* monoclinic Pt₂CoNiSi₄ (#6): r²SCAN (remark: doubtful: it includes the strain energy of another functional's geometry) formation enthalpy -0.59 eV atom⁻¹
* orthorhombic Ga₃P₂As (#44), uniaxial strain ∥ [001]: +2.4%: GGA-PBE average electron effective mass 0.06 m_e